formula	symmetry	system	functional	ionization potential [eV]
CsH₄NO (001)	#14	outermost layer H (out of CsH₂), subsurface H, N, half a plane of H, N, H, Cs, half a plane of H, H, CsH (out of CsH₂) and H, from the bulk band edges	HSE06 hybrid DFT	5.15
Mg₄MnSeTe₄ (210)	#82	outermost layer Mg, subsurface Mg₂MnTe₄Se, from the bulk band edges	r2SCAN+rVV10	5.97
La3SbO7	Cmcm	(001) surface, ending in 2 O over LaSb, from the bulk band edges	r2SCAN meta-GGA	6.06
Al₂Bi₄Sr₃ (110)	#15	outermost layer half a plane of Sr, subsurface Bi, from the bulk band edges	HSE06 hybrid DFT	3.02